Calculated properties

crystal; space group; case; method; remark; result
ferroelectric LiTaO3; -; B incorporated on the O sublattice; DD-RSH-CAM; a further charge may be stable; "highest stable charge 5 e; lowest stable charge -3 e"
2H-WSe2; P63/mmc; interstitial Si; r2SCAN+rVV10 with HSE06 band edges; "a lower state may be missing; a further charge may be stable"; "highest stable charge 2 e; lowest stable charge -2 e"
2H-WS2; P63/mmc; B incorporated on the W sublattice; r2SCAN+rVV10 with HSE06 band edges; this method missed its lab check; "highest stable charge 0.00 e; lowest stable charge -2 e"
zinc blende ZnSe; -; Si incorporated on the Zn sublattice; HSE; a further charge may be stable; "highest stable charge 2 e; lowest stable charge 0.00 e"
HfZrO4; Cmmm; B incorporated on the Zr sublattice; DD-RSH-CAM; "a further charge may be stable; this method missed its lab check"; "highest stable charge 3 e; lowest stable charge -1 e"
3C-SiC; -; Pt incorporated on the Si sublattice; HSE; -; "highest stable charge 2 e; lowest stable charge -1 e"
zinc blende GeSi; -; Hf incorporated on the Si sublattice; DD-RSH-CAM; "a charge may not be stable; a further charge may be stable"; highest stable charge 1 e
Si-I; -; Cu on a lattice site; r2SCAN with HSE06 band edges; "a further charge may be stable; this method missed its lab check"; highest stable charge 0.00 e
GaAl7N8; Cm; interstitial Ru atom, ordered alloy; DD-RSH-CAM; "a lower state may be missing; this method missed its lab check"; "highest stable charge 3 e; lowest stable charge -2 e"
zinc blende InP; F-43m; Cr incorporated on the In sublattice; HSE; this method missed its lab check; "highest stable charge 1 e; lowest stable charge -1 e"
rutile GeO2; P42/mnm; interstitial Zn atom; DD-RSH-CAM; "a lower state may be missing; a further charge may be stable; this method missed its lab check"; "highest stable charge 2 e; lowest stable charge 0.00 e"
InAl7N8; Cm; Mo incorporated on the Al sublattice, chemically ordered alloy, 4b site, 4 N neighbors, mean bond length 1.90 Å; DD-RSH-CAM; -; "highest stable charge 3 e; lowest stable charge -1 e"